First-principles data

Crystal  Space group  Case  Theory  Result
TlGeI₂Cl  Cm  -  r2SCAN+rVV10  formation energy -0.63 eV/atom
beta-PbO₂  P4₂/mnm  -  HSE06 with spin-orbit coupling  band gap by HSE06 with spin-orbit coupling 0.00 eV; inversion energy by HSE06 (negative if inverted) -0.05 eV; topological band gap by HSE06 0.00 eV
CaCN₂  P6₃/mmc  -  r2SCAN meta-GGA  net magnetic moment 0.00 μB/atom
CaRhH₃  Pm3̄m  -  r2SCAN meta-GGA  net magnetic moment 0.00 μB/atom
RaPbW2O8  C2  -  r2SCAN meta-GGA  energy above competing phases 15 meV/atom
K2Ir4BP3  P4mm  -  r2SCAN meta-GGA  largest atomic moment 0.09 μB; magnetisation 0.04 T; size of the spin polarisation at Fermi level 11 %
MgSbSe₂I  C2/m  -  r2SCAN+rVV10  lowest optical vibration at Γ 39 cm⁻¹; highest vibration at Γ, with the longitudinal shift 298 cm⁻¹; mean frequency of the polar vibrations 72 cm⁻¹
NaCuO₂  C2/m  -  r2SCAN meta-GGA  hole mass in the heaviest direction 19.165 mₑ; holes' distance to the next band at their edge 1.47 eV; mean mass of the heavier carrier 3.11 mₑ
TmCuNiMnO₆  R3  -  r2SCAN meta-GGA  volume 10.3 Å³/atom
SrCaGa6  Imma  -  r2SCAN+rVV10  spin polarisation of the current, negative for the minority spin 0.0 %; root-mean-square Fermi velocity 6.62 10⁵ m/s; lowest plasma frequency of any direction 1.17 eV; resistivity times mean free path 24.8 10⁻¹⁶ Ω m²; resistivity times mean free path, along the best axis 17.2 10⁻¹⁶ Ω m²; resistivity times mean free path, along the worst axis 182.2 10⁻¹⁶ Ω m²
ordered Si₃I₀.₅Br₀.₅  P2/m  -  r2SCAN+D4, averaged at 300 K  mean hole mass 0.51 mₑ
Nb₂O₄BrF  Cm  -  r2SCAN+D4  volume 15.9 Å³/atom
Y₂NH₂  P3̄m1  -  DFT (PBEsol)  formation energy -1.21 eV/atom
γ-PdCl₂  P2₁/c  temperature: 300, bands: hse06, carriers: holes, doping: 19  r2SCAN's bands fitted to HSE06's (with spin-orbit coupling)  band gap of the bands used, in HSE06 with spin-orbit coupling 2.08 eV
MgPo₆Te₂  P4/nmm  -  r2SCAN meta-GGA  volume 37.3 Å³/atom
PSBr  Ama2  -  HSE06 hybrid DFT  computed least direct gap 3.26 eV
Ca₂HgN₂  I4/mmm  -  r2SCAN+rVV10  density 6.07 g/cm³; cohesive energy 3.68 eV/atom; states at Fermi level 0.065 per eV per atom
Cs₂Lu₂Sn₃O₁₀  C2/m  -  r2SCAN meta-GGA  volume 19.4 Å³/atom
Zr₂P₃S  P4mm  -  r2SCAN meta-GGA  net magnetic moment 0.00 μB/atom
Ti2NbRe  Fm-3m  -  r2SCAN meta-GGA  largest atomic moment 0.57 μB; magnetisation 0.00 T; size of the spin polarisation at Fermi level 0.0 %; lead of parallel spins over the best other order -5 meV per magnetic atom
Sr₂PdGa₃  P6̄m2  wavelength: 633, thickness: 10  PBEsol, from the optical spectrum  plasma energy of the free electrons 4.66 eV
stibiotantalite (TaSbO₄)  -  -  r2SCAN meta-GGA  shear modulus 56.8 GPa; Young's modulus 138 GPa
Li₂Cd₃  P4/mbm  -  r2SCAN meta-GGA  computed band gap 0.00 eV
In₂Ga₄O₉  C2/m  -  r2SCAN, averaged at 300 K  mean hole mass 4.73 mₑ